Calculated properties

DFT (PBE) predicts that SnZn₂O₃ in No. 186 has a density of 5.656 g/cm³, a mean distance to the nearest neighbour of 2.053 Å, a lattice constant a of 3.354 Å, a lattice constant c of 17.93 Å and a mean distance from the Sn site to its 4 nearest neighbours of 2.372 Å.